Crystal  Space group  lab value  Method  Remark  E_form [eV/atom]
tin cadmium zinc oxide SnCd₃Zn₂O₆  P3m1, #156  -  PBEsol  doubtful: it includes the strain energy of another functional's geometry  -1.08
cadmium tetraphosphide  P4₁2₁2, #92  -  LDA  doubtful: it includes the strain energy of another functional's geometry  -0.06
gallium aluminum oxide GaAlO₃  R3, #146  -  MACE-MPA-0 (machine-learned potential)  -  -2.51
calcium manganese iron germanide Ca₃Mn₂FeGe₆  Immm, #71  -  PBE  -  -0.29
Na2TiCl6  Fm-3m  -  LAK  doubtful: it includes the strain energy of another functional's geometry  -1.94
barium magnesium silicide BaMg₄Si₃  P4/mmm, #123  -  PBEsol  doubtful: it includes the strain energy of another functional's geometry  -0.30
Sn₂Pb₄P₂O₁₃  Imm2, #44  -  revTPSS  doubtful: it includes the strain energy of another functional's geometry  -1.49
Fe-Mn compound FeMn  P4/mmm, #123  -  SevenNet-0 (machine-learned potential)  -  0.03
caesium cadmium triiodide  Pm-3m, #221  -  r²SCAN  -  -1.27
aluminum tin telluride AlSnTe₂  P4/mmm, #123  -  LAK  -  0.00
Al₂AsSb  R3m, #160  -  PBE+D2  -  -0.25
Ti3CoSi4  Pm  -  PET-OMat-S (machine-learned potential)  -  -0.57
monoclinic hafnium(IV) oxide  -  formation enthalpy = -1144.7 kJ/mol (monoclinic, 298 K)  PBE  doubtful: it includes the strain energy of another functional's geometry  -3.57
rock-salt NbC  Fm-3m  formation enthalpy = -33.3 kcal/mol  PBEsol  -  -0.65
manganese rhodium nickel arsenide Mn₂RhNiAs₂  Pm, #6  -  PBE  -  -0.29
iron copper carbide Fe₉Cu₃C₅  P-62m, #189  -  PBE  -  0.25